Calculated properties

crystal, space group, case, method, remark, result
oxygen vacancy (V_O) in amorphous indium gallium oxide with In:Ga = 1:2, -, 180-atom sample no. 2, HISS, a learned potential made the glass; not checked against measurements; corrected for the glass's own relaxation, "long-range migration barrier from the lowest-energy site, charge state +2 1.81 eV"
reaction AlH(N(CH3)2)* → Al(N(CH3)2)* + H* on Al-terminated RuAl(100), -, -, r²SCAN+rVV10//rev-vdW-DF2, this method puts whole depositions too far uphill, "surface reaction energy ΔE, each adsorbate in its own cell 0.85 eV"
bare W(110) slab, -, "tetrakis(dimethylamido)hafnium adsorbed on a full inhibitor layer of chlorotrimethylsilane (bound by SiMe3Cl → SiC3H9* + Cl*; 2.0 per nm²), 1.48 nm² cell", r²SCAN+rVV10, "the inhibitors move aside, over an unknown barrier", "shortest H···H distance between the molecule and an inhibitor 2.23 angstrom; z(Hf, precursor) − z(top heavy atom, undisturbed layer) 2.8 angstrom; net Bader charge of the adsorbed molecule -0.01 e"
gaseous RhF3⁻, -, "doublet, anion of: rhodium trifluoride", ωB97X-D3(BJ), a ground state's spin is unsure, centre-to-ligand Rh–F distance 1.933 angstrom; θ_min(F–Rh–F) 95 deg; largest F–Rh–F bond angle 171 deg
"RhCl(PF₃) + H₂O → RhH(OH)Cl(PF₃) (gas phase, oxidative addition)", -, -, PW6B95-D3(BJ)//ωB97X-D3(BJ), "the same calculation in ωB97M-V missed its lab check on transition metals' reaction enthalpies; a species has a lower, rearranged form", ΔH_rxn at 298 K -20.9 kJ/mol
Pca2_1 Hf₀.₅Zr₀.₅O₂(001) ferroelectric capacitor with RuAl(110) top and bottom electrodes in short circuit, -, "8 cation planes thick, ordered alloy, CsCl-type RuAl strained to fit the film, abrupt single-domain model, polarization counted from cubic fluorite", r²SCAN+rVV10, this method missed its lab check; includes any change in the interface's bonding, "Φ_n(P away from electrode) − Φ_n(P toward electrode) 0.14 eV; switching-induced shift of the electron injection barrier, extrapolated to a thick film (P away from minus toward the electrode) 0.14 eV; effective screening length 0.011 angstrom"
bixbyite indium oxide, Ia-3, "point defect Ni_In, charge 0, spin 1/2, on the In site with 6 O at a mean 2.18 Å, about Ci symmetry, nucleus: Ni with 6 O at 1.96 to 2.18 Å, part of the defect and with the most spin", DD-PBE0 on HSE06 geometries, "transition-metal guests' couplings missed their lab check; the orbital term is left out, and may be large", axial nickel-61 hyperfine coupling constant b (convention A∥ = a + 2b) -65.7 MHz
Ti-doped monoclinic Hf₀.₅Zr₀.₅O₂ (P21/c) with 25% of cation sites substituted, -, "stress-free, one quasi-random Hf12Zr12Ti8O64 cell", LDA, not checked against measurements, "min(a_pc, b_pc, c_pc) 4.985 angstrom; intermediate axis length of the pseudocubic unit cell 5.088 angstrom; longest pseudocubic lattice parameter 5.175 angstrom"
"BH* + * → B* + H* on Ru(10-15), with * a surface site", -, -, harmonic transition-state theory on RPBE//rev-vdW-DF2, -, "log₁₀ of the forward rate constant k_f (s⁻¹) at 200 °C 11.3; log₁₀ of the forward rate constant k_f (s⁻¹) at 300 °C 11.6; log₁₀ of the forward rate constant k_f (s⁻¹) at 400 °C 11.8; log₁₀(k_−1/s⁻¹), reverse step, per site with θ = 1 for each reacting adsorbate, T = 300 °C 9.4"
oxygen vacancy (V_O) in amorphous indium gallium oxide with In:Ga = 2:1, -, 180-atom sample no. 3, HSE06, a learned potential made the glass; not checked against measurements; the RPA puts such levels lower in energy, "+2/0 transition level depth below the conduction band edge, from the global-minimum site of each charge state -0.37 eV"
bare TiN(100), -, "reaction [C2F3O2]* + Ru(EtCp)2 → EtCp* + [C2F3O2]Ru(EtCp)* (Ru(EtCp)2 = bis(ethylcyclopentadienyl)ruthenium) at a full inhibitor layer of CF3COOH (bound by CF3COOH → C2O2F3* + ½ H2; 5.6 per nm²), less one molecule per cell,, 1.78 nm² cell, gas at 10 Pa", transition-state theory on rev-vdW-DF2//r²SCAN+rVV10, "not checked against measurements; a lower path may exist; from a constrained structure, not a true saddle; the final products' energy is unknown; with estimated vibrations", "log10 of the net turnover frequency in s⁻¹ at 150 °C, neglecting competing reactions -59.6; log10 of the net turnover frequency in s⁻¹ at 250 °C, neglecting competing reactions -48.4; log10 of the net turnover frequency in s⁻¹ at 350 °C, neglecting competing reactions -40.7"
a-SiO₂ slab with 4.1 surface OH per nm², -, "reaction O-H* + WF6 → O-WF5* + HF at a full inhibitor layer of bis(dimethylamino)dimethylsilane (bound by SiMe2(NMe2)2 + H* → SiC4H12N* + C2H7N; 2.1 per nm²), 1.45 nm² cell, gas at 10 Pa", transition-state theory on rev-vdW-DF2//r²SCAN+rVV10, not checked against measurements; one patch of a glass that a learned potential made; the slab has a lower form; with estimated vibrations, "Arrhenius activation energy E_a with the adsorbed state as initial state, T = 400 °C 1.30 eV; base-10 logarithm of the unimolecular rate constant from the adsorbed state in s⁻¹ at 400 °C 0.8; log10 of the back-reaction rate constant in s⁻¹ at 400 °C 7.4; log10 γ (γ = reaction probability per collision) at 400 °C -13.1"
a regular Si-Si bond near the interface of SiO2 on Si0.5Ge0.5(001) strained to Si, -, "1.6 Å into the Si0.5Ge0.5 from interface 1, total charge 0, reaction: Si-Si + HF → Si-F + H-Si", r²SCAN+rVV10, one path at one site in one model; the products have a lower arrangement; not checked against measurements, "E_FS − E(site⁰) − E(HF, gas) -0.30 eV"
non-crystalline In–Ga–Zn oxide with [In]:[Ga]:[Zn] = 3:1:2, -, "O atom (bonded to 3 Ga; 2.92 Å from the defect) at an O vacancy (charge 0; the missing O was bonded to 2 In, 1 Ga and 1 Zn; nearest metals Ga at 1.5 Å, In at 1.9 Å, Zn at 2.0 Å, In at 2.6 Å and Ga at 3.0 Å)", LAK on r²SCAN geometries, such values missed their lab check; a learned potential made the glass, ¹⁷O NMR quadrupolar coupling parameter C_Q 5.57 MHz
amorphous Ga-Zn-O with Ga:Zn = 1:1, -, "H atom (neighbours Zn at 1.67 Å (which has 3 O), Zn at 1.90 Å (4 O); nearest O at 2.24 and 2.54 Å) at interstitial H (charge 0; as H on metal; nearest metals Zn at 1.7 Å, Zn at 1.9 Å, Ga at 3.1 Å, Zn at 3.4 Å and Ga at 3.6 Å)", r2SCAN, a learned potential made the glass; the structure isn't a minimum in HSE06; this form is never the stable one in HSE06, Fermi contact term of the ¹H hyperfine interaction 694 MHz; smallest-magnitude principal value of the ¹H hyperfine tensor 691 MHz; intermediate-magnitude principal value of the ¹H hyperfine tensor 692 MHz; largest-magnitude eigenvalue of the ¹H hyperfine matrix 698 MHz
the aqueous equilibrium [NbO(OH)3(H2O)2] + C2H4O2 ⇌ [NbO(C2H3O2)(OH)2(H2O)] + 2 H2O, -, "ligand, in any protonation state: acetate", PBE0-D3(BJ)/SMD//B3LYP-D4 with no outer waters, "not checked against measurements, and ωB97M-V/SMD's mean absolute error on binding constants is 8.1 log units", log K at 25 °C 3.4
5-layer stack of BN in Ab Bc Ca Ac Ba stacking, -, "sites lettered from the bottom, anions in capitals", optB86b-vdW, not checked against measurements, fixed lattice constant (a = a_monolayer) 2.510 angstrom; areal binding energy per interlayer interface 25.46 meV Å⁻²; electrostatic potential of the top vacuum region relative to the bottom one 146.0 mV; out-of-plane 2D polarisation (positive upwards) 1.293 pC/m
gaseous ZrF4(AsH3)⁺, -, "doublet, in loosely held pieces, cation of: (arsine)tetrafluorozirconium", ωB97X-D3(BJ), -, Hirshfeld charge of the zirconium atom 1.12 e; Hirshfeld charge on each F atom -0.23 e; Zr Hirshfeld spin population 0.01; min. Hirshfeld spin on one F atom 0.00; highest Hirshfeld spin population among the fluorine atoms 0.07
"polar orthorhombic Hf₀.₅Zr₀.₅O₂ whose cation sites are 6.25% Gd and 6.25% Sc, with 3.12% of the O sites vacant to compensate", -, "stress-free, one quasi-random Hf14Zr14Gd2Sc2O62 cell, uniform polarization reversal with oxygen crossing the cation planes, through Pbcm", LDA, the same calculation in r2SCAN+rVV10 missed its lab check; the polar phase is strongly distorted; real films switch at far lower fields, "intrinsic coercive field from the maximum slope of the switching path, forward 17.3 MV/cm; intrinsic coercive field from the maximum slope of the switching path, backward 23.1 MV/cm"
"Al₀.₇₅Sc₀.₂₅N (wurtzite, compensated vacancies, cation sites 2.08% vacant, N sites 2.08% vacant)", -, "stress-free, one quasi-random Al35Sc12N47 cell, single domain", LDA, -, "piezoelectric tensor component d33 25.7 pm/V; piezoelectric tensor component d31 -8.5 pm/V; piezoelectric tensor component d15 -2.5 pm/V; d33,f piezo coefficient of a clamped thin film (c-axis direction) 14.62 pm/V"
cuprous oxide (Cu₂O), Pn-3m, point defect La_Cu, r2SCAN, -, d_NN(La–O) at q = +2 2.27 angstrom; off-centre displacement of the La atom at charge +2 0.91 angstrom
hydrogen interstitial defect in amorphous In-Ga-Zn oxide of metal composition In:Ga:Zn = 2:2:1, -, 168-atom sample no. 5, DD-PBE0, a learned potential made the glass; not checked against measurements, "E_CBM − ε(+1/-1) for the lowest-energy site at each q (hydride only at q = -1) -0.47 eV; +1/-1 transition level depth below the conduction band edge, from the global-minimum site of each charge state -0.45 eV"
prereaction complex for gas-phase formation of Ti(NH₂NH)I₃ and HI from TiI₄ and N₂H₄ by protonolysis, -, singlet, ωB97X-D3(BJ), -, Ti–I separation for the bond that undergoes scission in the reaction 2.67 angstrom; Ti-I MBO (bond broken on reaction) 1.00; H–N separation for the bond that undergoes scission in the reaction 1.01 angstrom; H-N MBO (bond broken on reaction) 0.93; Ti–N separation for the bond created by the reaction 2.18 angstrom; Mayer bond order (MBO) of the Ti–N bond created during the reaction 0.89
"hydroxylated wurtzite ZnO(10-10), with 3.0 terminal OH, 3.0 bridging OH and 3.0 H2O per nm²", -, "band of the wag of OH2 bonded to Zn (mixed with the rock of OH2 bonded to Zn; 4 modes per cell), 1.3 nm² cell", r²SCAN+rVV10, -, share of the assigned vibration in the band 58 %